DFT results

r²SCAN+rVV10 run on a single Ag adatom on Cu(111) under 3% of biaxial compression finished: d_TS(ad–Cu), shortest, lowest-barrier hop = 2.49 Å, transition-state height above the clean surface's topmost atom, for the lowest-barrier hop = 2.06 Å, q_Bader at the saddle point of the easiest hop = 0.07 e, absolute Hirshfeld spin moment of the adatom at the saddle point of the easiest hop = 0.00 Bohr magnetons